{"formula": "K₃BP₂", "sg": "C2/c", "case": "(110) face, slab thickness = 18.5 Å", "xc": "r2SCAN meta-GGA", "specific surface energy [J m⁻²]": 0.27}
{"formula": "KAuC₂", "sg": "P4₂/mmc", "xc": "DFT (PBEsol)", "cell volume per atom [Å^3/atom]": 24.4}
{"formula": "ordered Ba₀.₅Ca₀.₅Au", "sg": "P4/mmm", "case": "(110) face, slab thickness = 8.0 Å", "xc": "r2SCAN meta-GGA", "mean nearest-neighbour distance [Å]": 3.121, "slab thickness d between the centres of the outermost atoms [Å]": 5.831, "shortest interatomic distance [Å]": 2.985}
{"formula": "Ca₂SnS₄", "sg": "Pbam", "case": "neutral Sn-site vacancy, 28-atom host supercell", "xc": "DFT-LDA", "remark": "doubtful: the moment doesn't fit the electron count, so bands are partly filled on this k-mesh", "total magnetic moment per cell [μ_B]": 2.261, "largest local magnetic moment (spin contribution) [μ_B]": 0.374}
{"formula": "Pb₇S₅Se₂", "sg": "P1̄", "case": "(010) face, slab thickness = 8.5 Å", "xc": "HSE06 hybrid DFT", "IP [eV]": 4.72}
{"formula": "In₃GaAs₃Sb", "sg": "P1", "case": "Fe replacing Ga, 1 out of 4", "xc": "r2SCAN meta-GGA", "total magnetic moment per cell [μ_B]": 4.961, "largest local magnetic moment (spin contribution) [μ_B]": 3.582}
{"formula": "BeCdHgS₃", "sg": "P3m1", "case": "(112̄0) face, slab thickness = 3.9 Å", "xc": "DFT (PBEsol)", "calculated electronic band gap [eV]": 2.27}
{"formula": "Mg₅In₆Al", "sg": "Immm", "case": "(001) face, slab thickness = 13.6 Å", "xc": "BEEF-vdW", "remark": "doubtful: it includes the strain energy of another functional's geometry", "specific surface energy [J m⁻²]": 0.53}
{"formula": "NaN3", "sg": "R-3m", "case": "(10-10) surface, 7.4 Å film", "xc": "LAK", "electron affinity χ [eV]": 2.26}
{"formula": "HfSnSSe₃", "sg": "P1", "case": "Bi replacing Se (site 2 of 3), 1 out of 18", "xc": "HSE06+D3(BJ)", "calculated widest DOS gap near the Fermi level EF [eV]": 0.686, "calculated energy gap between occupied and unoccupied states [eV]": 0.000}
{"formula": "hexagonal WO3", "sg": "P6/mmm", "case": "Ag substituting for W, 16.7% Ag", "xc": "r2SCAN+rVV10", "remark": "doubtful: the moment doesn't fit the electron count, so bands are partly filled on this k-mesh", "total magnetic moment per cell [μ_B]": 1.222, "largest local magnetic moment (spin contribution) [μ_B]": 0.118}
{"formula": "KNa2P", "sg": "Pmmn", "case": "neutral He interstitial, 32-atom cell, from the pure elements", "xc": "SevenNet-l3i5+D3(BJ) (machine-learned potential)", "defect formation energy [eV]": -0.24}
{"formula": "eta-UO₃", "case": "(100) face, slab thickness = 13.0 Å", "xc": "HSE06 hybrid DFT", "mean nearest-neighbour distance [Å]": 1.881, "slab thickness d between the centres of the outermost atoms [Å]": 12.89, "shortest interatomic distance [Å]": 1.749}
{"formula": "PtPd5As", "sg": "P4/mmm", "case": "Ga substituting for As, 1 in 4", "xc": "SOGGA", "near-Fermi-level density of states (DOS, window half-width ≈ 0.4 eV) [states/eV per atom]": 0.937}
{"formula": "Ta₃WS₇Se", "sg": "Cm", "case": "N replacing S (site 6 of 7), 1 out of 21", "xc": "r2SCAN+rVV10", "length of lattice vector a [Å]": 5.713, "lattice constant b [Å]": 3.291, "lattice constant c [Å]": 24.85, "doped-site bond distance d_avg, averaged over the 3 nearest neighbours [Å]": 2.024, "volume change per atom [%]": -0.237}
{"formula": "Rh₃GeBi₂", "sg": "Cm", "case": "Pb replacing Bi, 1 out of 12", "xc": "HSE06 hybrid DFT", "near-Fermi-level density of states (DOS, window half-width ≈ 0.4 eV) [states/eV per atom]": 0.403}